r2SCAN predicts that MgBe2N2 (P-3m1, #164) has a mean longitudinal optical phonon energy ħω_LO of 104 meV, a clamped-ion dielectric constant ε∞ for polaron modeling of 4.37 and a total (electronic + ionic) dielectric constant used for polaron modeling of 11.6.
r2SCAN predicts that GaSn2TaO8 (P2, #3) has a mean longitudinal optical phonon energy ħω_LO of 76 meV.
r2SCAN+rVV10 gives zinc-blende MgSe (F-43m) a mean longitudinal optical phonon energy ħω_LO of 43 meV and a total (electronic + ionic) dielectric constant used for polaron modeling of 6.6.
r2SCAN gives SrGeN2 (I-42d, #122) a mean longitudinal optical phonon energy ħω_LO of 58 meV.